Formula & System & Theory & Remark & Binding energy of the reactant on the surface before reaction (negative if bound) [eV] & Reaction energy referenced to the separated reactants [eV] \\
\hline
dimer-reconstructed Si(100)-(2×1) surface with each dimer atom capped by one H & etch step (*Si)2(*SiH)SiF + H2O(g) → (*Si)(*SiH)SiF(OH) + *SiH (H2O breaking the Si-Si back bond), cell area 1.18 nm² & ωB97M-V//r2SCAN+rVV10 with a CCSD(T) cluster correction & not checked against measurements & -0.34 & -0.38 \\